Compound	Symmetry	Case	Functional	Remark	¹³C Fermi contact term a [MHz]	¹³C anisotropic hyperfine parameter b (A∥ = a + 2b) [MHz]
4H-SiC	P6_3mc	interstitial Fe, 4H polytype, charge +1, spin 3/2, about C3v symmetry, nucleus: C with 4 Si at 1.88 to 1.89 Å, 4.99 Å from the atom with the most spin, mean of 3 alike	r2SCAN on HSE06 geometries	in a test radical the isotropic part was over 25% off the all-electron value	1.38	0.29